{"compound": "LaYPt2B2N2", "space_group": "P4mm, No. 99", "method": "revTPSS", "volume [Å³/atom]": 13.7}
{"compound": "beryllium", "space_group": "P6_3/mmc, No. 194", "method": "PBEsol+D3(BJ)", "density of states within about 0.2 eV of the Fermi level [states/eV per atom]": 0.068, "Drude plasma energy (mean over directions) [eV]": 5.839, "Drude plasma energy (in the basal plane) [eV]": 6.251, "Drude plasma energy (along c) [eV]": 4.913, "resistivity times mean free path, ρλ (mean over directions) [10⁻¹⁶ Ω m²]": 18.36, "resistivity times mean free path, ρλ (in the basal plane) [10⁻¹⁶ Ω m²]": 16.43}
{"compound": "K2NiF4-type Rb2MgF4", "method": "vdW-DF2", "formation energy [eV/atom]": -3.51}
{"compound": "τ-MnAl", "space_group": "P4/mmm", "system": "-0.8% biaxial strain in the (110) plane", "method": "HSE03", "remark": "doubtful", "volume [Å³/atom]": 15.1}
{"compound": "BaS3", "space_group": "Aea2", "system": "-2.4% uniaxial strain along [010]", "method": "GGA-PBEsol", "remark": "doubtful", "mean electronic relative permittivity": 5.425, "long-wavelength refractive index (mean over directions)": 2.329}
{"compound": "YSc2InN4", "space_group": "I-4m2", "system": "-2.4% biaxial strain in the (001) plane", "method": "GGA-PBEsol", "calculated smallest direct gap [eV]": 0.619}
{"compound": "Rb2KZrOF5", "space_group": "I4mm", "method": "r²SCAN+D3(BJ)-ATM", "lowest optical phonon at the zone centre (negative if imaginary) [cm⁻¹]": -73.72, "mean electronic relative permittivity": 2.176, "long-wavelength refractive index (mean over directions)": 1.475, "birefringence (extraordinary less ordinary index)": 0.047}
{"compound": "Ge5Si2C", "space_group": "Cmm2", "system": "at 8 GPa", "method": "AM05", "volume [Å³/atom]": 17.6}
{"compound": "K2NiF4-type Ca2SiO4", "space_group": "I4/mmm", "system": "+2% biaxial strain in the (100) plane, other dimensions held", "method": "BEEF-vdW", "energy relative to the unstrained cell [meV/atom]": 8.431, "mean in-plane stress, positive in tension [GPa]": 6.208}
{"compound": "Be2CuAlTe4", "space_group": "I-42m", "method": "GAM", "mean electronic relative permittivity": 8.410, "long-wavelength refractive index (mean over directions)": 2.900, "birefringence (extraordinary less ordinary index)": 0.010}
{"compound": "Rb2MgGeTe4", "space_group": "I-42m, No. 121", "system": "+1.6% biaxial strain in the (100) plane, other dimensions held", "method": "B3LYP", "calculated smallest direct gap [eV]": 2.132}
{"compound": "SrAuSb", "space_group": "P-6m2, No. 187", "method": "PET-MAD-S 1.6 (machine-learned potential)", "elastic constant C44 [GPa]": 23.74, "Poisson's ratio (Hill average)": 0.258, "longitudinal speed of sound in a polycrystal [km/s]": 3.390, "transverse speed of sound in a polycrystal [km/s]": 1.936, "elastic Debye temperature [K]": 210.0}
{"compound": "Ag4S3O3", "space_group": "P1", "system": "+2% biaxial strain in the (100) plane", "method": "TASK", "calculated band gap [eV]": 0.26}
{"compound": "Ga2SeTe2", "space_group": "Cc, No. 9", "method": "GGA-PBEsol", "volume [Å³/atom]": 29.0}
{"compound": "antimony sulfobromide", "space_group": "C2/m, No. 12", "method": "DFT-LDA", "remark": "without LO-TO splitting", "highest zone-center phonon [cm-1]": 304}
{"compound": "Zr2MoB6", "space_group": "P6/mmm, No. 191", "method": "HSE", "remark": "doubtful: it includes the strain energy of another functional's geometry", "formation energy [eV/atom]": -0.82}
{"compound": "LaBrI2", "space_group": "Cmcm, No. 63", "system": "-1.5% biaxial strain in the (010) plane", "method": "rVV10", "lowest optical phonon at the zone centre (negative if imaginary) [cm⁻¹]": 48.35}
{"compound": "GaInNAs", "space_group": "Pmn21", "method": "MS1", "volume [Å³/atom]": 19.0}
{"compound": "Ba10CaLa", "space_group": "I4/mmm, No. 139", "method": "WC", "density of states within about 0.4 eV of the Fermi level [states/eV per atom]": 1.633}
{"compound": "K2Li2SnTe4", "space_group": "Fmm2", "system": "+1.2% biaxial strain in the (001) plane", "method": "r²SCAN+D3(BJ)-ATM", "calculated smallest direct gap [eV]": 1.570}
{"compound": "Zr3C2P", "space_group": "P6_3/mmc, No. 194", "method": "N12", "formation energy [eV/atom]": -1.07}
{"compound": "Al4NAs2P", "space_group": "I-4", "method": "GW (G0W0 from HSE06)", "calculated smallest direct gap [eV]": 1.979}
{"compound": "Sc4Au3Al", "space_group": "R-3m, No. 166", "system": "at 3 GPa", "method": "GGA-PBEsol", "remark": "without LO-TO splitting", "highest zone-center phonon [cm-1]": 296}
{"compound": "Si4GeSn3", "space_group": "Cmm2, No. 35", "method": "DFT-LDA", "volume [Å³/atom]": 24.4}